First-principles data

NbMn in R-3m by DFT (PBE) → average volume per atom 14.9 Å³/atom
O9Ru2SnSr3 in P4/mmm, +1% (110) biaxial strain by MACE-MPA-0 (machine-learned potential) → average volume per atom 13.2 Å³/atom
CuMo in P4/mmm by r2SCAN meta-GGA → average volume per atom 13.6 Å³/atom
C3Si5 in P-43m by PET-OMat-S (machine-learned potential) → average volume per atom 12.7 Å³/atom
B2MgMn2 in Cmmm by DFT (PBEsol) → average volume per atom 9.7 Å³/atom
Co3Pd3In2Bi2 in Pmm2 by PET-OMat-S (machine-learned potential) → average volume per atom 18.7 Å³/atom
GePd2Si in Pmc2_1 by SevenNet-0 (machine-learned potential) → average volume per atom 15.7 Å³/atom
Mg2SeTe in R3m by MACE-MPA-0 (machine-learned potential) → average volume per atom 30.6 Å³/atom